RuPd$_2$NiGe$_2$ (P-4m2, tetragonal) / HISS / lowest optical phonon at the zone centre (negative if imaginary): 81.35 cm⁻¹
W$_2$TaMo$_3$ (P4mm, tetragonal) / DFT-PBEsol / lowest optical phonon at the zone centre (negative if imaginary): 89.10 cm⁻¹ / resistivity from phonons at 300 K (in the basal plane): 4.784 μΩ cm / resistivity from phonons at 300 K (along c): 5.287 μΩ cm / electron-phonon coupling constant λ: 0.256 / electrons' mean free path at 300 K: 18.36 nm
LiMn$_2$GaO$_4$ (I-42m, tetragonal) / DFT-HSE06 (remark: not the ground state) / lowest optical phonon at the zone centre (negative if imaginary): 165.1 cm⁻¹
NaTaO2 (P63/mmc) / DFT-r2SCAN / lowest optical phonon at the zone centre (negative if imaginary): 60.19 cm⁻¹ / mean electronic relative permittivity: 6.992 / long-wavelength refractive index (mean over directions): 2.644
rock-salt InP (Fm-3m), -1% biaxial strain in the (110) plane / DFT-PBEsol / lowest optical phonon at the zone centre (negative if imaginary): 171.2 cm⁻¹
CaS$_2$ (I4/mcm, tetragonal) / DFT (LDA) / lowest optical phonon at the zone centre (negative if imaginary): 81.99 cm⁻¹
GeSb2Se4 (R-3m), at 1 GPa / rVV10 / lowest optical phonon at the zone centre (negative if imaginary): 18.35 cm⁻¹
La$_2$VNiO$_6$ (R-3, rhombohedral) / DFT-r2SCAN (remark: not the ground state) / lowest optical phonon at the zone centre (negative if imaginary): 62.48 cm⁻¹
Be$_2$CuAlTe$_4$ (I-42m, tetragonal) / HISS / lowest optical phonon at the zone centre (negative if imaginary): 81.40 cm⁻¹
Be$_4$SO$_3$ (Amm2, orthorhombic) / DFT-r2SCAN / lowest optical phonon at the zone centre (negative if imaginary): 143.5 cm⁻¹ / mean electronic relative permittivity: 3.650 / long-wavelength refractive index (mean over directions): 1.911
Nb$_2$Pd (P4/nmm, tetragonal) / DFT-PBEsol / lowest optical phonon at the zone centre (negative if imaginary): 70.48 cm⁻¹
In$_4$GaN$_3$As$_2$ (R3m, rhombohedral) / DFT-PBEsol / lowest optical phonon at the zone centre (negative if imaginary): 24.88 cm⁻¹
Ta$_2$ZrMoP$_4$ (P3m1, trigonal) / PET-MAD-S 1.6 (machine-learned potential) / lowest optical phonon at the zone centre (negative if imaginary): 98.33 cm⁻¹
K$_2$HfI$_6$ (R-3, rhombohedral) / PET-OMat-S+D3(BJ) (machine-learned potential) / lowest optical phonon at the zone centre (negative if imaginary): 11.96 cm⁻¹
PBiO$_5$ (C2/c, monoclinic) / DFT-PBEsol / lowest optical phonon at the zone centre (negative if imaginary): 80.05 cm⁻¹
Cd$_2$Fe$_3$Si (R-3m, rhombohedral), +0.8% isotropic strain within the (0001) plane / DFT-HSE06 / lowest optical phonon at the zone centre (negative if imaginary): 103.8 cm⁻¹
PdSe$_2$Br$_6$ (P-1, triclinic), at p = 4 GPa / rVV10 / lowest optical phonon at the zone centre (negative if imaginary): 47.46 cm⁻¹
Al (P6/mmm, hexagonal) / MACE-MPA-0 (machine-learned potential) / lowest optical phonon at the zone centre (negative if imaginary): -66.58 cm⁻¹
AlPSiSe (P3m1) / rev-vdW-DF2 / lowest optical phonon at the zone centre (negative if imaginary): 78.54 cm⁻¹
AgAlO2 (I-42d) / DFT-r2SCAN / lowest optical phonon at the zone centre (negative if imaginary): 59.60 cm⁻¹
TiCuAl6 (Fm-3m) / EAM (force field) / lowest optical phonon at the zone centre (negative if imaginary): 87.36 cm⁻¹
Er$_2$CuAu (Fm-3m, cubic) / DFT-HSE06 / lowest optical phonon at the zone centre (negative if imaginary): 56.86 cm⁻¹
ordered In0.25Ga0.25Al0.5P (No. 8) / DFT-r2SCAN / lowest optical phonon at the zone centre (negative if imaginary): 71.22 cm⁻¹ / mean electronic relative permittivity: 8.353 / long-wavelength refractive index (mean over directions): 2.890
AgGa3 (P4/mmm) / DFT-r2SCAN / lowest optical phonon at the zone centre (negative if imaginary): -30.60 cm⁻¹
NbRh$_3$ (Pm-3m, cubic), +1.5% isotropic strain within the (110) plane / DFT-HSE06 / lowest optical phonon at the zone centre (negative if imaginary): 126.1 cm⁻¹
Cd2Mg4S5Se (R3m) / DFT-PBEsol / lowest optical phonon at the zone centre (negative if imaginary): 28.20 cm⁻¹ / mean electronic relative permittivity: 4.889 / long-wavelength refractive index (mean over directions): 2.211
CaIn$_2$Si$_2$ (P-3m1, trigonal) / PET-OMAD-S (machine-learned potential) / lowest optical phonon at the zone centre (negative if imaginary): 67.57 cm⁻¹
hcp Ar (P6$_3$/mmc, hexagonal), at p = 8 GPa / PBEsol+D3(BJ) / lowest optical phonon at the zone centre (negative if imaginary): 89.39 cm⁻¹
HfW$_2$O$_8$ (P-3m1, trigonal), -1.6% isotropic strain within the (0001) plane / HSE06+D3 / lowest optical phonon at the zone centre (negative if imaginary): 30.16 cm⁻¹
Sc$_5$Ni$_3$ (P4/mmm, tetragonal) / PET-OMat-S (machine-learned potential) / lowest optical phonon at the zone centre (negative if imaginary): 56.25 cm⁻¹
CuSn$_2$ (Pnnm, orthorhombic) / DFT-PBEsol / lowest optical phonon at the zone centre (negative if imaginary): 49.93 cm⁻¹
ordered PbS$_{0.8}$Se$_{0.2}$ (C2/m, monoclinic), at the lattice parameters of Ca$_5$S$_4$Se / DFT-r2SCAN / lowest optical phonon at the zone centre (negative if imaginary): 51.43 cm⁻¹